formula & space group & system & method & remark & result \\
\hline
Hg$_{2}$STe & I-42d & I$_\text{S}$ defect, on 1 of 8 sublattice sites & HSE & - & calculated energy of the lowest unoccupied state relative to the highest occupied state 0.000 eV \\
CsScS2 & R-3m & Ti substituting for Sc, 1 in 7 & DSH & - & calculated energy of the lowest unoccupied state relative to the highest occupied state 3.299 eV; total spin magnetic moment of the cell 1 μ_B; maximum spin magnetic moment on a single atom 0.920 μ_B \\
HfTiNi$_{2}$Si$_{2}$ & R3m & neutral Vac$_\text{Si}$ defect (4-fold site), 24-atom supercell & HSE & - & calculated energy of the lowest unoccupied state relative to the highest occupied state 0.121 eV \\
KHTe & P1 & I$_\text{Te}$ defect (6-fold site), on 1 of 12 sublattice sites & GGA-PBEsol & - & calculated energy of the lowest unoccupied state relative to the highest occupied state 0.000 eV \\
Sn$_{3}$Si$_{5}$C$_{2}$Ge$_{6}$ & P1 & Al$_\text{Sn}$ defect (next to 1 C), on 1 of 6 sublattice sites & GGA-PBEsol & - & calculated energy of the lowest unoccupied state relative to the highest occupied state 0.000 eV \\
In$_{5}$Ga$_{3}$Te$_{4}$Se$_{4}$ & Pm & Br$_\text{Te}$ defect (site 4 of 4), on 1 of 8 sublattice sites & HSE03 & - & calculated energy of the lowest unoccupied state relative to the highest occupied state 0.000 eV \\
chalcopyrite ZnSnAs2 & I-42d & Co substituting for Zn, 1 in 10 & MS-PBEl & - & calculated energy of the lowest unoccupied state relative to the highest occupied state 0.022 eV \\
MgHg$_{3}$Se$_{4}$ & P-43m & - & PBEsol+D3(BJ) & - & calculated energy of the lowest unoccupied state relative to the highest occupied state 0.000 eV \\
HgZn2O3 & Fdd2 & Cd substituting for Zn (site 1 of 3), 1 in 8 & HSE & - & calculated energy of the lowest unoccupied state relative to the highest occupied state 0.834 eV \\
Sr$_{2}$MnGe$_{2}$OS$_{6}$ & P-42$_{1}$m & Sb$_\text{Ge}$ defect, on 1 of 8 sublattice sites & GGA-PBEsol & not the ground state & calculated energy of the lowest unoccupied state relative to the highest occupied state 0.426 eV \\
Zn$_{3}$Se$_{2}$Te & I-4m2 & Bi$_\text{Se}$ defect, on 1 of 10 sublattice sites & PBE0 & - & calculated energy of the lowest unoccupied state relative to the highest occupied state 0.989 eV; total spin magnetic moment of the cell 1 μ_B; maximum spin magnetic moment on a single atom 0.263 μ_B \\
MgZnSn$_{2}$As$_{4}$ & I-4 & In$_\text{Sn}$ defect (site 1 of 2), on 1 of 10 sublattice sites & GGA-PBEsol & - & calculated energy of the lowest unoccupied state relative to the highest occupied state 0.000 eV \\
InGa7Te4S4 & P3m1 & As substituting for Te (site 2 of 4), 1 in 12 & GAM & - & calculated energy of the lowest unoccupied state relative to the highest occupied state 0.000 eV \\
Mo$_{2}$SSe$_{3}$ & P3m1 & As$_\text{Se}$ defect (site 2 of 3), x_As = 16.7% & WC & - & calculated energy of the lowest unoccupied state relative to the highest occupied state 0.000 eV \\
cubic Y$_{2}$O$_{3}$ & Ia-3 & vanadium dopant on an Y site (site 1 of 2), on 1 of 16 sublattice sites & HSE & - & calculated energy of the lowest unoccupied state relative to the highest occupied state 3.356 eV; total spin magnetic moment of the cell 2 μ_B; maximum spin magnetic moment on a single atom 1.881 μ_B \\
Cu$_{2}$HgSiSTe$_{3}$ & Cm & Ga$_\text{Hg}$ defect, on 1 of 4 sublattice sites & GGA-PBEsol & - & calculated energy of the lowest unoccupied state relative to the highest occupied state 0.000 eV \\
pyrite-type PbO2 & Pa-3 & Ge substituting for Pb, 1 in 16 & GGA-PBEsol & - & calculated energy of the lowest unoccupied state relative to the highest occupied state 0.000 eV \\
Cd$_{2}$HgO$_{3}$ & Cm & neutral Vac$_\text{Cd}$ defect, 30-atom supercell & PBEsol0 & - & calculated energy of the lowest unoccupied state relative to the highest occupied state 1.229 eV; total spin magnetic moment of the cell 2 μ_B; maximum spin magnetic moment on a single atom 0.598 μ_B \\
Cd$_{2}$Hg$_{5}$Te$_{7}$ & I-4m2 & Zn$_\text{Hg}$ defect (site 1 of 3), on 1 of 10 sublattice sites & GGA-PBEsol & - & calculated energy of the lowest unoccupied state relative to the highest occupied state 0.000 eV \\
BeLa$_{3}$CrS$_{7}$ & P6$_{3}$ & neutral Vac$_\text{La}$ defect, 24-atom supercell & GGA-PBEsol & not the ground state; doubtful: the moment doesn't fit the electron count, so bands are partly filled on this k-mesh & calculated energy of the lowest unoccupied state relative to the highest occupied state 0.000 eV \\
zircon GdVO$_{4}$ & - & Si$_\text{O}$ defect, on 1 of 24 sublattice sites & HSE & - & calculated energy of the lowest unoccupied state relative to the highest occupied state 1.401 eV; total spin magnetic moment of the cell 44 μ_B; maximum spin magnetic moment on a single atom 6.953 μ_B \\
Cd$_{5}$Zn$_{3}$Se$_{6}$Te$_{2}$ & R3m & In$_\text{Zn}$ defect (site 1 of 3), on 1 of 9 sublattice sites & HISS & - & calculated energy of the lowest unoccupied state relative to the highest occupied state 0.000 eV \\
Ag$_{3}$PSe$_{4}$ & I-42m & Pb$_\text{Ag}$ defect (site 1 of 2), on 1 of 12 sublattice sites & GGA-PBEsol & - & calculated energy of the lowest unoccupied state relative to the highest occupied state 0.000 eV \\
InGa$_{5}$AlSb$_{7}$ & Cm & neutral Vac$_\text{Ga}$ defect (site 3 of 5), 42-atom supercell & HSE & - & calculated energy of the lowest unoccupied state relative to the highest occupied state 0.000 eV \\